Computed values

compound; space group; case; method; remark; result
RuSi (ruthenium silicide); Pm-3m; La solute, rich limits set by the pure elements or spontaneous vacancies, ignoring other compounds; PBEsol on r²SCAN geometries; "the same calculation in r2SCAN missed its lab check; this route is in doubt"; "equilibrium activation energy Q for diffusion via Ru vacancies in the Ru-rich limit, measured from its lowest-energy site 6.93 eV; activation energy for Ru-vacancy-mediated diffusion at equilibrium under Si-rich conditions, referenced to the most stable site 4.17 eV"
single Mo atom adsorbed on the bare (001) surface of monoclinic WO3; -; unreacted with the surface; rev-vdW-DF2; "the same calculation in r2SCAN+rVV10 missed its lab check; an atom lies within the surface; rests on an intact structure that is metastable against reacting with the surface"; single-atom adsorption strength relative to the gas-phase atom (higher = more strongly bound) 5.25 eV
amorphous In-Ga-Zn-O (In:Ga:Zn = 5:1:6); -; "O atom (bonded to 2 In and 2 Zn; 3.37 Å from the defect) at an O vacancy (charge +2; the missing O was bonded to 1 In and 2 Zn; nearest metals In at 2.2 Å, Zn at 2.7 Å, Zn at 2.8 Å, Zn at 2.8 Å and Zn at 3.0 Å)"; r²SCAN; "not checked against measurements; a learned potential made the glass; includes a lasting rearrangement of the glass; without the cell's charged background, about 0.2 eV higher per unit of positive charge; with the core hole its sign may differ"; "initial-state chemical shift of the O 1s binding energy from its mean in the defect-free film 0.23 eV; O 1s binding energy shift in the initial-state approximation, relative to the same atom without the defect -0.11 eV"
clean Ni(111); -; ordered monolayer of the carboxylic acid C12H24O2 (R-COOH → RCOO* + ½ H2, R = undecyl), 4.81 molecules per nm², 1 per cell; BEEF-vdW on rev-vdW-DF2 geometries; "not checked against measurements; uncertain by about 0.2 μB"; FM slab spin moment difference, coated minus uncoated 0.2 μB per molecule
elementary step CH3CHCH2NCH3* → CH3CHCHNCH3* + H* on the Al/Cu-terminated θ-CuAl2(101) surface; -; -; RPBE//rev-vdW-DF2; the surface itself rearranges; activation energy (E_a) relative to the adsorbed reactant state 1.06 eV
gas-phase protolysis Pt(CH3)2(cod) + CH3CH2OH → Pt(CH3CH2O)(CH3)(cod) + CH4; -; cod: 1,5-cyclooctadiene; ωB97X-D3(BJ); -; "length of the reacting Pt–C bond in the first reactant 2.06 Å; MBO(Pt–C) for the reacting bond in the first reactant 0.93; Hirshfeld partial charge on the Pt atom of the first reactant 0.36 e; H–O bond length (reacting bond, second reactant) 0.96 Å; H–O Mayer bond order in the second reactant (reacting bond) 0.98"
Co at the Ir(111)/N-terminated wurtzite AlN(000-1) coincidence interface; -; one solute atom per 0.77 nm², matched at 4:3 surface cells, rotated by 30°, AlN strained by 1% and 1%; r²SCAN; "not checked against measurements; an idealized interface, with no sites tried inside the AlN; the fracture surfaces are metastable; includes a transfer of charge that parted faces wouldn't have"; ΔE_seg (free surface) for a solute moving from a bulk Ir substitutional site onto the AlN fracture surface, negative if bound -0.88 eV
diffusion of the pair of substitutional Mn and a vacancy on Si sites in bulk tetragonal MoSi2; -; -; GGA-PBEsol; the same calculation in r2SCAN missed its lab check; E_mig 0.70 eV
Ti substituting for Al at the coincidence interface of RuAl(110) with N-terminated TiN(111); -; one solute atom per 1.64 nm², matched at 13:21 surface cells, rotated by 11.3°, TiN strained by 1.7% and -1.2%; GGA-PBEsol; "the same calculation in r2SCAN missed its lab check; an idealized interface, with no sites tried inside the TiN"; Rice-Wang change in work of separation per solute atom, solute on the TiN fracture surface (negative if embrittling) 0.10 eV
CdI2-type CaCl2 antiparallel bilayer on the sliding pathway from AbC AcB to AbC BaC; -; sites lettered from the bottom, anions in capitals; r²SCAN+rVV10; this method missed its lab check; domain wall width w_shear (FK model) 2.87 nm
BN; F-43m; B vacancy paired with a H interstitial, charge -2, C3v symmetry; HSE06 at r²SCAN's lattice; -; "hydrogen–nitrogen bond distance in the defect center 1.052 Å; d(H···N) from the defect H to the closest acceptor it faces 1.958 Å"
reaction Ti(N(CH3)2)2Cl2* → Ti(N(CH3)2)2Cl* + Cl* on Al-terminated γ-TiAl(110) precovered with 7.3 Cl per nm²; -; 1.37 nm² cell; RPBE//rev-vdW-DF2; "the surface itself rearranges; the layer rearranges into a lower form than its reference; the layer has a lower arrangement that the search missed; the saddle has no imaginary mode on a rigid slab; counts from the reactant's rearranged layer; the top may be too high, as its layer is in a higher form than the reactant's; the search may have missed a lower arrangement of the layer; may include a further rebuilding of the surface; the layer is metastable; the reactant is unbound in this method, so this means little"; activation energy (E_a) relative to the adsorbed reactant state 2.78 eV